Computed values

## additional S atom in a-Ta2N, mean of the supercells, without zero-point correction
r²SCAN results
remark: not checked against measurements; an unconverged hop may be higher; for H in metallic glasses such barriers are mostly above the measured ones; a learned potential made the glass
activation energy for permeation per atom relative to triplet S2 gas: 1.05 eV

## pristine TiN (100) facet, O atom (bonded to C and Si, and to Ti of the surface; O-C 1.43 Å, O-Si 1.70 Å, O-surface Ti 2.21 Å) of intact adsorbed Si(OEt)4, θ = 0.86 nm⁻²
r2SCAN ΔSCF on r2SCAN+rVV10 geometries results
remark: not checked against measurements
initial-state part of the O 1s shift (relative to O bonded to C and Si in gaseous Si(OEt)4, after adding the adsorbate-free surface's work function): 0.70 eV